InGaO3 (space group P63/mmc) by PBE => hole effective mass (harmonic mean over directions) 1.601 m₀
AlCl3, freestanding sheet, +2% biaxial strain in its plane by GLLB-SC (remark: doubtful) => hole effective mass (harmonic mean over directions) 2.490 m₀
hexagonal La2O2S (space group P-3m1) by PBE => hole effective mass (harmonic mean over directions) 1.656 m₀
Ti2N2O (space group Cmc21), -3% biaxial strain in the (100) plane, other dimensions held by r2SCAN => hole effective mass (harmonic mean over directions) 2.507 m₀
TiGeSiO6 (space group P2), -3% uniaxial strain along [010], other dimensions held by PBEsol (remark: doubtful) => hole effective mass (harmonic mean over directions) 2.718 m₀
Sc2YInO6 (space group R3) by GLLB-SC (remark: doubtful) => hole effective mass (harmonic mean over directions) 2.385 m₀
Zr3GeO8 (space group P-4m2) by PBEsol => hole effective mass (harmonic mean over directions) 1.286 m₀
NaAgH2O2 (space group Pma2), +1.2% biaxial strain in the (010) plane by PBEsol (remark: doubtful) => hole effective mass (harmonic mean over directions) 2.444 m₀